According to HISS, the (100) surface of ZnAl (P4/nmm) (7.0 Å film) has a calculated band gap of 0.00 eV. According to r2SCAN+SOC, a (100) slab of monoclinic Sn2Ag4Au3 (C2/m, monoclinic) (film thickness 8.9 Å) (remark: doubtful: it includes the strain energy of another functional's geometry) has a surface energy of 0.80 J/m².